Simulation summary

RbAc6P5Te2 in R-3m, rhombohedral by HSE06 hybrid DFT -> calculated band gap 0.8 eV
Na2SnO3 (disodium tin trioxide) in C2/c, monoclinic by the study of doping limits (r²SCAN, against HSE06's band edges) -> n-type doping limit below the conduction-band bottom -0.53 eV
Fe2Pt in I4/mmm by r2SCAN meta-GGA -> density 12.83 g/cm³, cohesive energy 5.20 eV/atom, states at Fermi level 0.859 per eV per atom
D03 Ta3W in Fm-3m, face: (1 0 0) by r2SCAN meta-GGA -> mean surface energy of the equilibrium shape 2.90 J/m², flatness of the equilibrium shape 1, elongation of the equilibrium shape 1, sphericity of the equilibrium shape 0.96, formation energy of a 5 nm particle 0.353 eV per atom, share of the equilibrium shape on {100} 1 %
magnesium manganese nitride MgMn4N5 in P1, triclinic by r2SCAN meta-GGA (remark: the magnetic order is undecided) -> net moment 0.5 μB per atom
bismuth magnesium vanadium oxide BiMg2VO6 in Cmcm, orthorhombic by HSE06 hybrid DFT -> calculated band gap 4.7 eV
Mg3Hg(SO4)4(210) slab in P-4m2, tetragonal by r2SCAN meta-GGA -> surface energy 0.3 J/m²
CoPt2Zn in I4/mmm by r2SCAN meta-GGA -> net moment 0.6 μB per atom
rubidium scandium hafnium nitride RbSc3Hf2N6 in P63/mmc, hexagonal by r2SCAN meta-GGA -> bulk modulus 169 GPa
NdTeF in P4/nmm by r²SCAN+rVV10 -> shear modulus 43 GPa, Young's modulus 110 GPa
NaSr2YMg8N8 in C2/m by r2SCAN meta-GGA -> electronic permittivity by r2SCAN 5.37
Na2Hf6P3Te6 in P-31m, trigonal by r²SCAN+rVV10 -> energy of formation -1.2 eV per atom
UCo15Ga16 intermetallic in Fm-3m, cubic by r2SCAN meta-GGA -> density 9.36 g/cm³, energy above competing phases 112 meV/atom, cohesive energy 3.91 eV/atom, states at Fermi level 0.31 per eV per atom
Au2SiO3 in C2/c by r2SCAN meta-GGA -> net moment 0.0 μB per atom
Al4Ge3O12 in I222, orthorhombic by r2SCAN meta-GGA -> bulk modulus 176 GPa
Ga2O3 in R-3m by r²SCAN+rVV10 -> energy of formation -2.0 eV per atom [lab value: Ga2O3 (C2/m): formation enthalpy -261 kcal/mol, or -2.26 eV/atom (298 K)]
akimotoite (magnesium metasilicate) in R-3, rhombohedral by NEVPT2 -> energy of Ni²⁺'s ³T2 band 1.01 eV, energy of Ni²⁺'s ³T1(F) band 1.71 eV, energy of Ni²⁺'s ³T1(P) band 3.31 eV
yttrium osmium carbide Y3OsC in Cmcm, orthorhombic by DFT (PBEsol) -> shear modulus 36 GPa, Young's modulus 96 GPa
Zr5ZnSn3 in P63/mcm by r2SCAN meta-GGA -> net moment 0.0 μB per atom
K2TcO3F3 in P3m1, trigonal by r²SCAN+rVV10 -> volume 14 Å³ per atom
CuGa3P2Se2 in P-4m2, tetragonal by r2SCAN meta-GGA -> electronic permittivity by r2SCAN 9.42
NiPt3 in R-3m by r2SCAN meta-GGA -> energy of formation -0.1 eV per atom
KLiTa2W16Se6S30 in P-3m1, trigonal by r²SCAN+rVV10 -> share of the equilibrium shape on its main form of face 65 %, elongation of the equilibrium shape 1
RbZn2VMoO8 in P21/c by r²SCAN+U -> bulk modulus 21 GPa
Ba2Sc8Ni7Sb8S2 in P-4m2 by DFT (PBEsol) -> net moment 0.0 μB per atom
rubidium niobium oxide Rb3NbO4 in P213, cubic by HSE06 hybrid DFT -> volume 22 Å³ per atom
VW intermetallic in Imma, orthorhombic, (013) facet by r2SCAN meta-GGA -> work function 3.8 eV
CaLaAlTiO6 in Pc, monoclinic by r2SCAN meta-GGA -> net moment 0.0 μB per atom
Sb2S3 in R-3m, (0001) surface by r²SCAN+rVV10 -> ionization potential 5.9 eV
Ca3Pd2 in R-3 by r2SCAN meta-GGA -> bulk modulus 42 GPa
RbSbO3 in P6322, hexagonal by r²SCAN+rVV10 -> volume 16 Å³ per atom
TiV2Tc2Co intermetallic in Cmmm, orthorhombic by r2SCAN meta-GGA -> shear modulus 105 GPa, Young's modulus 272 GPa